formula, case, method, remark, zinc 2p core-level binding energy minus its mean value in the film without defects [eV]
amorphous GaZnO_x (Ga/Zn = 1/2), "Zn atom (neighbours O at 1.99, 1.99, 2.01, 2.02 and 2.32 Å; nearest metal Zn at 3.02 Å; 2.21 Å from the defect) at interstitial H (charge +1; as a hydroxyl; nearest metals Zn at 2.2 Å, Ga at 2.5 Å, Zn at 2.5 Å, Zn at 2.9 Å and Ga at 3.0 Å)", LAK ΔSCF on r2SCAN geometries, "not checked against measurements; a learned potential made the glass; without the cell's charged background, about 0.2 eV higher per unit of positive charge", 0.15
"amorphous mixed oxide of indium, gallium and zinc in the atomic proportions 3:2:1", "Zn atom (neighbours O at 1.97, 2.04, 2.09 and 2.25 Å; H at 1.73 Å; nearest metal Zn at 3.16 Å; 1.73 Å from the defect) at interstitial H (charge -1; as H on metal; nearest metals Zn at 1.7 Å, In at 2.0 Å, Ga at 3.0 Å, In at 3.3 Å and Zn at 3.4 Å)", r2SCAN ΔSCF, "not checked against measurements; a learned potential made the glass; usually not the lowest form at this charge; includes a lasting rearrangement of the glass; without the cell's charged background, about 0.2 eV higher per unit of positive charge", -0.20